HSE06 run on monoclinic Na23Sb7S32 [C2] finished: calculated least direct gap = 2.84 eV